ordered CaI1.5Cl0.5 (C2/m, no. 12)
functional: r2SCAN+rVV10
Ca–Cl nearest-neighbor distance: 2.76 Å
Ca–I nearest-neighbor distance: 3.08 Å

TlTaOBr4 (C2, no. 5)
functional: r2SCAN+rVV10
Ta–O nearest-neighbor distance: 1.85 Å
Ta–Br nearest-neighbor distance: 2.54 Å
Tl–Br nearest-neighbor distance: 3.31 Å

thortveitite-type In2Ge2O7 (C2/m)
functional: r²SCAN
Ge–O nearest-neighbor distance: 1.73 Å
In–O nearest-neighbor distance: 2.13 Å

NaCl-type gallium monotelluride
functional: r²SCAN
Ga–Te nearest-neighbor distance: 2.93 Å

diyttrium trisulfate (R-3c, no. 167)
functional: r²SCAN
S–O nearest-neighbor distance: 1.47 Å
Y–O nearest-neighbor distance: 2.23 Å

BaYMn2O5 (P4/nmm)
functional: r2SCAN+U
Mn–O nearest-neighbor distance: 1.94 Å
Y–O nearest-neighbor distance: 2.42 Å
Ba–O nearest-neighbor distance: 2.78 Å

BaS6 (Pbca, no. 61)
functional: r2SCAN+rVV10
distance between nearest sulfur atoms: 2.04 Å
Ba–S nearest-neighbor distance: 3.18 Å

Th3P4-type Ce3S4
functional: r²SCAN
Ce–S nearest-neighbor distance: 2.92 Å